Computed values

Task: estimate the RPBE-D3//r²SCAN+rVV10 result for GaMe3 adsorbed on α-cristobalite SiO2(101) with 4.9 OCH3 per nm² (coverage 0.61 per nm², reacted: split into GaC2H6 (on O) and C2H6 (with CH3 from the surface, unbound), 1 Ga-C bond opened) (remark: not checked against measurements; other products may be lower).
Answer: reactive adsorption energy from the gas (negative if exothermic) -2.12 eV

Task: estimate the HSE06-D3//r²SCAN+rVV10 result for the MoCl5/Si0.5Ge0.5(100) adsorption system, clean p(2×2) substrate with buckled dimers (coverage 0.82 per nm², reacted: split into MoCl3 (on Ge and Si) and 2 × Cl (on Si), 2 Mo-Cl bonds opened) (remark: the same calculation in r2SCAN+rVV10 missed its lab check; one random arrangement of the alloy; other products may be lower).
Answer: reactive adsorption energy from the gas (negative if exothermic) -4.87 eV

Q: What does rev-vdW-DF2//r²SCAN+rVV10 give for acetic acid adsorbed on bare anatase TiO2(001) (coverage 0.78 per nm², reacted: split into C2H3O2 (on Ti) and H (on O), 1 O-H bond opened) (remark: the real surface's reconstruction is left out; the surface is metastable, as it has a lower form; other products may be lower)?
A: The reactive adsorption energy from the gas (negative if exothermic) is -2.49 eV.

Q: What does rev-vdW-DF2//r²SCAN+rVV10 give for OH on an isolated monolayer of MoSe2 (coverage 0.66 per nm², reacted: split into O (on Mo) and SeH (with Se from the surface, unbound), 1 O-H bond opened) (remark: not checked against measurements; other products may be lower)?
A: The reactive adsorption energy from the gas (negative if exothermic) is -1.07 eV.

Task: estimate the r²SCAN+rVV10 result for Cl2 on an otherwise clean Pt(111) surface (coverage 0.94 per nm², reacted: split into 2 × Cl (on Pt), 1 Cl-Cl bond opened) (remark: this method missed its lab check).
Answer: reactive adsorption energy from the gas (negative if exothermic) -3.22 eV

Task: estimate the rev-vdW-DF2 result for O3 adsorbed at the bare (100) facet of ZrN (coverage 0.73 per nm², reacted: split into 3 × O (on Zr), 2 O-O bonds opened) (remark: the same calculation in r2SCAN+rVV10 missed its lab check; other products may be lower).
Answer: reactive adsorption energy from the gas (negative if exothermic) -11.61 eV

Q: What does rev-vdW-DF2//r²SCAN+rVV10 give for hexafluoroacetylacetone (enol) adsorbed on Si(110), with one H on each top Si atom (coverage 0.80 per nm², reacted: C5H3O2F6 (with H from the surface, on Si)) (remark: not checked against measurements; other products may be lower)?
A: The reactive adsorption energy from the gas (negative if exothermic) is -1.33 eV.

Task: estimate the rev-vdW-DF2//r²SCAN+rVV10 result for O3 on the GaAs(100)-(2×2):As-S dimer surface (coverage 0.78 per nm², reacted: split into 3 × O (on As and Ga), 2 O-O bonds opened) (remark: not checked against measurements; other products may be lower).
Answer: reactive adsorption energy from the gas (negative if exothermic) -6.95 eV

Task: estimate the vdW-DF2 result for Si2Cl6 on bare θ-TaN(0001) with an Ta outermost layer (coverage 1.12 per nm², reacted: split into Si2 (on Ta) and 6 × Cl (on Ta), 6 Si-Cl bonds opened) (remark: the same calculation in r2SCAN+rVV10 missed its lab check; the surface is metastable, as it has a lower form; other products may be lower).
Answer: reactive adsorption energy from the gas (negative if exothermic) -7.90 eV

Q: What does HSE06-D3//r²SCAN+rVV10 give for O3 adsorbed at the bare (110) facet of GaP (coverage 0.80 per nm², reacted: split into O (on Ga and P), PO (with P from the surface, on Ga) and O (on Ga), 2 O-O bonds opened) (remark: the same calculation in r2SCAN+rVV10 missed its lab check)?
A: The reactive adsorption energy from the gas (negative if exothermic) is -10.79 eV.

Task: estimate the RPBE result for F2 on an otherwise clean Al(111) surface (coverage 0.91 per nm², reacted: split into 2 × F (on Al), 1 F-F bond opened) (remark: the same calculation in r2SCAN+rVV10 missed its lab check).
Answer: reactive adsorption energy from the gas (negative if exothermic) -7.87 eV

Q: What does rev-vdW-DF2 give for adsorbed O2 on the clean (001) face of tetragonal W2N (isostructural with β-Mo2N) (coverage 0.68 per nm², reacted: split into 2 × O (on W), 1 O-O bond opened) (remark: the same calculation in r2SCAN+rVV10 missed its lab check; the surface is metastable, as it has a lower form; other products may be lower)?
A: The reactive adsorption energy from the gas (negative if exothermic) is -7.37 eV.

Q: What does r²SCAN+rVV10 give for WOCl4 on the bare CoSi2(111) surface, terminated by a complete Si-Co-Si trilayer (coverage 0.91 per nm², reacted: split into WOCl2 (on Co and Si), Cl (on Si) and Cl (on Co and Si), 2 W-Cl bonds opened) (remark: not checked against measurements; other products may be lower)?
A: The reactive adsorption energy from the gas (negative if exothermic) is -3.91 eV.

Task: estimate the rev-vdW-DF2//r²SCAN+rVV10 result for XeF2/m-HfO2(001) (clean surface) (coverage 0.95 per nm², reacted: split into Xe (on Hf) and 2 × F (on Hf), 2 Xe-F bonds opened) (remark: not checked against measurements; the surface is metastable, as it has a lower form; other products may be lower).
Answer: reactive adsorption energy from the gas (negative if exothermic) -3.96 eV

Q: What does r²SCAN+rVV10 give for SiMe3F adsorbed on bare monoclinic ZrO2(-111) (coverage 0.75 per nm², reacted: split into SiC3H9 (on O) and F (on Zr), 1 Si-F bond opened) (remark: not checked against measurements; other products may be lower)?
A: The reactive adsorption energy from the gas (negative if exothermic) is -2.10 eV.

Q: What does ωB97M-V//r²SCAN+rVV10 give for F2 adsorbed on the hydroxylated (10-10) surface of wurtzite ZnO carrying 3.0 terminal OH, 3.0 bridging OH and 3.0 H2O per nm² (coverage 0.75 per nm², reacted: split into OHF (with OH from the surface, unbound) and F (on Zn), 1 F-F bond opened) (remark: not checked against measurements; other products may be lower)?
A: The reactive adsorption energy from the gas (negative if exothermic) is -2.20 eV.

Q: What does RPBE-D3//r²SCAN+rVV10 give for OH adsorbed on GaN(10-10), with one OH on each top Ga and one H on each top N (coverage 1.01 per nm², reacted: OH2 (with H from the surface, unbound)) (remark: not checked against measurements; other products may be lower)?
A: The reactive adsorption energy from the gas (negative if exothermic) is -1.00 eV.

Task: estimate the HSE06-D3//r²SCAN+rVV10 result for EtSH adsorbed on hydroxylated tetragonal SrTiO3(001), SrO-ended, with 3.3 OH that bridge two Sr and 3.3 lattice OH per nm² (coverage 0.83 per nm², reacted: split into C2H5S (on Sr) and H (on O), 1 S-H bond opened) (remark: not checked against measurements; the real surface's reconstruction is left out; the surface is metastable, as it has a lower form; other products may be lower).
Answer: reactive adsorption energy from the gas (negative if exothermic) -1.45 eV

Task: estimate the rev-vdW-DF2//r²SCAN+rVV10 result for NF3 on hydroxylated β-phase Ga2O3(010), 5.8 terminal and 5.8 bridging OH per nm² (coverage 0.73 per nm², reacted: split into NOF (with O from the surface, unbound) and 2 × F (on Ga), 2 F-N bonds opened) (remark: not checked against measurements; other products may be lower).
Answer: reactive adsorption energy from the gas (negative if exothermic) -4.25 eV

Task: estimate the r²SCAN+rVV10 result for N(ads) on bare IrO2(110), atomic adsorption (coverage 0.83 per nm², reacted: NO (with O from the surface, on Ir)) (remark: this method missed its lab check; the thin slab distorts; other products may be lower).
Answer: reactive adsorption energy from the gas (negative if exothermic) -4.33 eV

Task: estimate the r²SCAN+rVV10 result for MoOCl4 on a clean germanium (100) surface, p(2×2) reconstruction with asymmetric (buckled) dimers (coverage 0.78 per nm², reacted: split into MoOCl3 (on Ge) and Cl (on Ge), 1 Mo-Cl bond opened) (remark: this method missed its lab check; other products may be lower).
Answer: reactive adsorption energy from the gas (negative if exothermic) -2.95 eV

Q: What does RPBE give for O2 on an otherwise clean Ru(10-10) surface (coverage 1.09 per nm², reacted: split into 2 × O (on Ru), 1 O-O bond opened) (remark: the same calculation in r2SCAN+rVV10 missed its lab check; other products may be lower)?
A: The reactive adsorption energy from the gas (negative if exothermic) is -4.87 eV.

Q: What does rev-vdW-DF2 give for GeH4 on an otherwise clean Pd(111) surface (coverage 0.95 per nm², reacted: split into GeH (on Pd) and 3 × H (on Pd), 3 Ge-H bonds opened) (remark: the same calculation in r2SCAN+rVV10 missed its lab check)?
A: The reactive adsorption energy from the gas (negative if exothermic) is -3.55 eV.

Q: What does HSE06-D3//r²SCAN+rVV10 give for MoO2Cl2 on a fluorinated bixbyite In2O3(111) slab with 10.1 surface F per nm² (coverage 0.56 per nm², reacted: MoO2FCl2 (with F from the surface, on F and In)) (remark: not checked against measurements; one of several forms of this termination; other products may be lower)?
A: The reactive adsorption energy from the gas (negative if exothermic) is -1.78 eV.